formula, symmetry, system, functional, Seebeck coefficient with 10¹⁹ holes per cm³ at 900 K from the bands alone [μV/K], conductivity mass with 10¹⁹ holes per cm³ at 900 K [mₑ], complexity factor with 10¹⁹ holes per cm³ at 900 K, peak power factor with holes at 900 K for 10 fs [μW/(cm K²)], peak power factor with holes at 900 K for 10 fs along the best axis [μW/(cm K²)], ratio of the best axis's peak power factor with holes at 900 K to the worst axis's at that doping
Al2SiTe, I-42d, "temperature: 900, bands: hse06, doping: 19", "Boltzmann transport at a constant relaxation time (r2SCAN's bands fitted to HSE06's, with spin-orbit coupling)", 469, 0.58, 3.3, 66.4, 67.1, 1.0
Zn2PbSiAs4, I-4, "temperature: 900, bands: hse06, doping: 19", "Boltzmann transport at a constant relaxation time (r2SCAN's bands fitted to HSE06's, with spin-orbit coupling)", 395, 0.49, 2.2, 53.5, 53.7, 1.0